Within LAK on r²SCAN geometries, an O atom (bonded to 3 Ga; 3.38 Å from the defect) at an O vacancy (charge 0; the missing O was bonded to 4 Ga; nearest metals Ga at 1.5 Å, Ga at 1.8 Å, Ga at 2.3 Å, Ga at 2.3 Å and Ga at 3.4 Å) in amorphous Ga<sub>2</sub>O<sub>3</sub> (remark: such values missed their lab check; a learned potential made the glass) is found to have a ¹⁷O quadrupole coupling constant (C_Q) of 5.19 MHz.
Within r²SCAN, an O atom (bonded to 4 In; 2.64 Å from the defect) at an O vacancy holding one H (charge +1; as H on metal; the missing O was bonded to 3 In; nearest metals In at 1.9 Å, In at 2.3 Å, In at 2.4 Å, In at 3.4 Å and In at 4.0 Å) in amorphous In<sub>2</sub>O<sub>3</sub> (remark: such values missed their lab check; a learned potential made the glass; the sign means little, as η is near 1) is found to have a ¹⁷O quadrupole coupling constant (C_Q) of -3.73 MHz and a η (EFG) of 0.98.
An O atom (bonded to 2 In and 1 Ga; 2.68 Å from the defect) at interstitial H (charge -1; as H on metal; nearest metals Zn at 1.6 Å, In at 2.0 Å, In at 2.4 Å, Zn at 2.8 Å and Ga at 3.7 Å) in In-Ga-Zn oxide (amorphous, 2:1:1 metal atomic ratio) was studied in r²SCAN (remark: such values missed their lab check; a learned potential made the glass; usually not the lowest form at this charge; includes a lasting rearrangement of the glass), where its ¹⁷O quadrupole coupling constant (C_Q) equals 5.37 MHz and its η (EFG) equals 0.27.
An O atom (bonded to 4 Zn; 2.81 Å from the defect) at an O vacancy (charge 0; the missing O was bonded to 1 In and 3 Zn; nearest metals Zn at 1.7 Å, In at 1.9 Å, Zn at 1.9 Å, Zn at 2.2 Å and Zn at 3.0 Å) in a-InZnO (In:Zn = 1:3) was studied in HSE06 on r²SCAN geometries (remark: such values missed their lab check; a learned potential made the glass; it may ionize in a larger cell), where its ¹⁷O quadrupole coupling constant (C_Q) equals 2.44 MHz.